According to DD-RSH-CAM, Er on Nb's site in ferroelectric LiNbO3 [R3c] (remark: this charge state isn't settled) has a distance between Er and its nearest neighbor O in the 0 charge state of 2.15 Å, a displacement of Er from the lattice site in charge state 0 of 0.11 Å, a distance between Er and its nearest neighbor O in the -2 charge state of 2.15 Å and a displacement of Er from the lattice site in charge state -2 of 0.05 Å.